Computed values

| compound | system | functional | remark | result |
|---|---|---|---|---|
| a-GaZnO (Ga:Zn = 5:1) | Ga atom (with a share of the trapped electrons; neighbours O at 1.87, 1.89 and 1.94 Å; nearest metal Ga at 2.40 Å; 1.61 Å from the defect) at an O vacancy (charge 0; the missing O was bonded to 2 Ga and 1 Zn; nearest metals Ga at 1.6 Å, Ga at 1.7 Å, Zn at 2.6 Å, Ga at 3.0 Å and Ga at 3.3 Å) | r²SCAN | such values missed their lab check; a learned potential made the glass | quadrupole coupling C_Q of ⁷¹Ga -19.5 MHz; field-gradient asymmetry η 0.75 |
| a-GaZnO (Ga:Zn = 2:1) | Ga atom (bonded to 4 O; 3.61 Å from the defect) at an O vacancy holding one H (charge -1; as H on metal; the missing O was bonded to 2 Ga and 1 Zn; nearest metals Ga at 1.7 Å, Zn at 2.0 Å, Ga at 2.5 Å, Zn at 3.0 Å and Ga at 3.1 Å) | r²SCAN | such values missed their lab check; a learned potential made the glass; metals trap two of the electrons; the sign means little, as η is near 1 | quadrupole coupling C_Q of ⁷¹Ga 10.9 MHz; field-gradient asymmetry η 0.93 |
| a-InGaO (In:Ga = 1:5) | Ga atom (bonded to 4 O; 3.94 Å from the defect) at interstitial H (charge -1; as H on metal; nearest metals In at 1.7 Å, Ga at 2.3 Å, Ga at 2.7 Å, Ga at 2.9 Å and Ga at 3.0 Å) | HSE06 on r2SCAN geometries | such values missed their lab check; a learned potential made the glass; usually not the lowest form at this charge; includes a lasting rearrangement of the glass | quadrupole coupling C_Q of ⁷¹Ga -15.2 MHz |
| a-InGaO (In:Ga = 1:2) | Ga atom (bonded to 4 O; 3.51 Å from the defect) at an O vacancy with one H 3.4 Å away (charge +1; as H on metal; the missing O was bonded to 1 In and 3 Ga; the metals nearest to the vacant site are Ga at 1.8 Å, Ga at 2.0 Å, Ga at 2.2 Å, In at 2.7 Å and Ga at 3.3 Å) | HSE06 on r2SCAN geometries | such values missed their lab check; a learned potential made the glass; the sign means little, as η is near 1 | quadrupole coupling C_Q of ⁷¹Ga -10.4 MHz |